First-principles data

1T-TiSe2 in P-3m1, Mg replacing Ti (Mg_Ti), 1 in 9 | r²SCAN+D3(BJ) | substitution energy 2.11 eV
Ca4RhAg3 in R-3m, Fe replacing Rh (Fe_Rh), 1 in 4 | SevenNet-0 (machine-learned potential) | substitution energy 2.17 eV
GeSi7 in I-42m, Al substituting for Si (site 2 of 3), 1 in 28 | DFT (PBEsol) | substitution energy 0.92 eV
Sc4As3Te in Cmmm, S replacing Te (S_Te), 1 in 4 | DFT (PBEsol) | substitution energy -1.52 eV
NbRhCu4 in F-43m, Ir replacing Rh (Ir_Rh), 1 in 4 | r2SCAN meta-GGA | substitution energy -0.10 eV
HfTiNiSi2 in I-4m2, Zr replacing Hf (Zr_Hf), 1 in 5 | optB86b-vdW (remark: doubtful: it includes the strain energy of another functional's geometry) | substitution energy -0.33 eV
VRuPtNi in Pmmm, Ti replacing vanadium (Ti_V), 1 in 8 | PET-OMat-S (machine-learned potential) | substitution energy -1.11 eV
Mg6Si2N in Fm-3m, Sn replacing Mg (Sn_Mg), 1 in 48 | optPBE-vdW (remark: doubtful: it includes the strain energy of another functional's geometry) | substitution energy 1.13 eV
Ge3N4 in I4_1/amd, Fe replacing Ge (Fe_Ge) (4-fold site), 1 in 12 | vdW-DF2 | substitution energy 1.13 eV
Cd2SnS2Se in P3m1, Cl replacing Se (Cl_Se), 1 in 4 | HSE06 hybrid DFT (remark: doubtful: it includes the strain energy of another functional's geometry) | substitution energy 0.22 eV
hexagonal MnCoGe in P63/mmc, V substituting for Mn, 1 in 12 | DFT (PBEsol) (remark: doubtful) | substitution energy -0.35 eV
orthorhombic WP2, Mg replacing W (Mg_W), 1 in 12 | HSE06 hybrid DFT | substitution energy 1.94 eV